Computed values

formula; space group; system; functional; density of states within about 0.2 eV of the Fermi level [states/eV per atom]
WMoCr (11-20); P3m1; 8.6 Å slab; r2SCAN; 0.894